crystal	space group	case	functional	remark	result
InGaScAlO6	R3	-	PBEsol	-	directionally averaged hole effective mass (harmonic mean) 1.624 m₀; mixing enthalpy with respect to R3 InGaAl2O6 and R3 InGaSc2O6 -1.020 meV atom⁻¹
Ge2Sn3SiN8	C2	-	PBEsol	-	directionally averaged hole effective mass (harmonic mean) 1.424 m₀
AlInO3	R3c	-	WC	-	directionally averaged hole effective mass (harmonic mean) 2.638 m₀
InGa2Al3As2P4	Cm	-	LDA	-	directionally averaged hole effective mass (harmonic mean) 0.259 m₀
BaSr3Sn4O12	Pmm2	-	AM05	doubtful	directionally averaged hole effective mass (harmonic mean) 1.671 m₀
Ga3AlP4	Amm2	-	PBEsol	-	directionally averaged hole effective mass (harmonic mean) 0.235 m₀; highest phonon frequency at q = 0 for the cell used in the calculation 437.8 cm-1
rhombohedral GeSe	-	sheet, 2L	LDA	-	directionally averaged hole effective mass (harmonic mean) 1.213 m₀
ordered WS0.5Se1.5	C2/m	-	LDA	-	directionally averaged hole effective mass (harmonic mean) 0.855 m₀
ordered BeBr0.5Cl1.5	Cm	-	r2SCAN+D3(BJ)	-	directionally averaged hole effective mass (harmonic mean) 3.537 m₀; mixing enthalpy with respect to Ibam BeCl2 and Ibam BeBr2 2.467 meV atom⁻¹
Li2GaInO4	C2221	-	PBE	-	directionally averaged hole effective mass (harmonic mean) 1.389 m₀
MgCd4STe4	Cm	-	LDA	-	directionally averaged hole effective mass (harmonic mean) 0.195 m₀
Ga4Te5S	P1	-	PBE	-	directionally averaged hole effective mass (harmonic mean) 0.671 m₀; Voigt–Reuss–Hill shear modulus 14.51 GPa; Young's modulus E in the Hill approximation 35.53 GPa; highest phonon frequency at q = 0 for the cell used in the calculation 276.8 cm-1; mixing enthalpy with respect to Cc Ga2S3 and Cc Ga2Te3 21.63 meV atom⁻¹; ν_H 0.224
Mg2CdHg3Te6	C2	-	PBEsol	-	directionally averaged hole effective mass (harmonic mean) 0.106 m₀; mixing enthalpy with respect to I-4m2 MgHg2Te3 and I-4m2 MgCd2Te3 1.213 meV atom⁻¹
Hf2SnSiO8	P-1	-	PBE	-	directionally averaged hole effective mass (harmonic mean) 2.047 m₀
ZnSiPAs	Cc	-	PBEsol	-	directionally averaged hole effective mass (harmonic mean) 0.210 m₀
Mo2S3Se	P21/m	-	rev-vdW-DF2	-	directionally averaged hole effective mass (harmonic mean) 0.865 m₀